Formula & Space group & Case & Functional & Remark & ΔH$_{f}$ [eV/atom] & experiment \\
\hline
AsCdPRb$_{4}$ & R3m, No. 160 & - & DFT (r2SCAN) & - & -0.49 & - \\
CGePb$_{2}$ & Cm, No. 8 & - & PET-MAD-S 1.6 (machine-learned potential) & - & 0.90 & - \\
NiPtSe2 & P-3m1 & - & DFT-PBEsol & doubtful: it includes the strain energy of another functional's geometry & -0.15 & - \\
Bi$_{3}$SeTe$_{2}$ & P3m1, No. 156 & - & PBE+D3(BJ) & - & -0.24 & - \\
ordered HgS$_{0.8}$Se$_{0.2}$ & R3m, No. 160 & - & vdW-DF-cx & - & -0.41 & - \\
AgAsS$_{3}$Sr & Cc, No. 9 & - & PW91 & doubtful: it includes the strain energy of another functional's geometry & -0.80 & - \\
marcasite-type FeSe$_{2}$ & Pnnm, No. 58 & - & PET-OMat-S (machine-learned potential) & doubtful: it includes the strain energy of another functional's geometry & -0.35 & formation enthalpy = -108.7 kJ/mol (298 K) \\
O$_{4}$ScTa & P$\bar{4}$m2, No. 115 & - & DFT-PBE & doubtful: it includes the strain energy of another functional's geometry & -3.09 & - \\
ZnGa4 & P4/nbm & - & AM05 & - & 0.04 & - \\
MgO$_{2}$Sn & P4mm, No. 99 & - & SevenNet-l3i5 (machine-learned potential) & doubtful: it includes the strain energy of another functional's geometry & -1.76 & - \\
F$_{4}$GeMoN$_{2}$ & Amm2, No. 38 & - & PET-MAD-S 1.6+D3(BJ) (machine-learned potential) & - & -1.64 & - \\
Ga$_{2}$SrZn$_{2}$ & P4/nmm, No. 129 & - & DFT-PBEsol & doubtful: it includes the strain energy of another functional's geometry & -0.36 & - \\
ordered AlP$_{0.8}$Sb$_{0.2}$ & Imm2, No. 44 & - & PET-MAD-S 1.6 (machine-learned potential) & - & -0.60 & - \\
B$_{2}$NP & R3m, No. 160 & - & DFT (LDA) & doubtful: it includes the strain energy of another functional's geometry & -0.43 & - \\
CdGa$_{2}$S$_{4}$ & Fd$\bar{3}$m, No. 227 & - & DFT (r2SCAN) & doubtful: it includes the strain energy of another functional's geometry & -0.75 & - \\
ordered Mn$_{3}$Al$_{0.5}$Ga$_{0.5}$C & Fm$\bar{3}$m, No. 225 & spins ferromagnetic & DFT (r2SCAN) & doubtful: it includes the strain energy of another functional's geometry & -0.12 & - \\
AuCu3-type YTl3 & Pm-3m & - & DFT-PBE & - & -0.23 & - \\
ordered ZrS$_{1.25}$Se$_{0.75}$ & Pm, No. 6 & - & DFT-PBE & doubtful: it includes the strain energy of another functional's geometry & -1.50 & - \\
La$_{2}$NbO$_{7}$Ti & Ama2, No. 40 & - & MACE-MPA-0 (machine-learned potential) & - & -3.26 & - \\
ordered Cs$_{0.5}$Rb$_{0.5}$F & P4/mmm, No. 123 & - & DFT-PBEsol & - & -2.64 & - \\
GeLi$_{2}$S$_{3}$ & Cc, No. 9 & - & DFT-PBEsol & - & -0.92 & - \\
MnFeCo6 & P4/mmm & - & MS2 & doubtful: it includes the strain energy of another functional's geometry & -0.05 & - \\
MoPtSe$_{3}$Te & P3m1, No. 156 & - & PET-MAD-S 1.6 (machine-learned potential) & doubtful: it includes the strain energy of another functional's geometry & -0.31 & - \\
β-Ge$_{3}$N$_{4}$ & - & - & MS2 & doubtful: it includes the strain energy of another functional's geometry & -0.07 & Ge3N4 (phase not stated): formation enthalpy = -65.27 kJ/mol (298 K) \\